Computed values

Formula, Space group, Case, Theory, Result
Ni(CO3)(O2), P1, -, r2SCAN+U+rVV10, rate of change of the band gap with pressure -8.4 meV/GPa; calculated hydrostatic deformation potential of the gap (dE_g/dlnV) 0.22 eV; calculated dE_g^dir/d ln V -0.12 eV; logarithmic volume derivative of the magnetic moment 0.14; bulk modulus under hydrostatic loading 26.7 GPa
CrTe4V, C2/m, -, r2SCAN+SOC, magnetic anisotropy constant K 0.13 MJ/m³; MAE 0.061 meV per magnetic atom
La6IrAu2, P21/c, 193Ir Mössbauer spectrum, r2SCAN, Ir isomer shift relative to Ir metal 3.97 mm/s; quadrupole splitting ΔEQ of Ir -2.30 mm/s; zz component of the Ir electric-field-gradient tensor in its principal axis system -13.2 ×10²¹ V/m²; ηQ(Ir) 0.92
N11Pr3Si6, P4bm, -, r2SCAN, powder SHG coefficient 3.83 pm/V; d_max for E(2ω) ∥ E(ω) 4.14 pm/V; Miller's delta 0.054 pm/V